Within PBE, rhombohedral Al3GaO6 (space group R-3, no. 148) (R-3 order with 12% unlike pairs) is found to have an energy relative to the R3 order of 1.401 meV/atom.

rhombohedral AlGa3O6 (space group R-3, no. 148) was studied in PBE, where its energy relative to the R3 order equals 2.676 meV/atom.

Within PBE, rhombohedral ScIn3O6 (space group R-3, no. 148) (R-3 order with 50% unlike pairs) is found to have an energy relative to the R3 order of 1.284 meV/atom.

rhombohedral Ga3InO6 (space group R-3, no. 148) (R-3 order with 12% unlike pairs) was studied in SevenNet-l3i5 (machine-learned potential), where its energy relative to the R3 order equals 2.492 meV/atom.

rhombohedral V2InTlO6 (space group R-3, no. 148) (R-3 order with 100% unlike pairs) was studied in PBE, where its energy relative to the R3 order equals 9.951 meV/atom.

In3GaO6 (space group R-3) (R-3 order with 12% unlike pairs) was studied in rev-vdW-DF2 (remark: doubtful: it includes the strain energy of another functional's geometry), where its energy relative to the R3 order equals 8.296 meV/atom.

Within PBE, rhombohedral GaInSc2O6 (space group R-3, no. 148) (R-3 order with 0% unlike pairs) (remark: doubtful: it includes the strain energy of another functional's geometry) is found to have an energy relative to the R3 order of 6.425 meV/atom.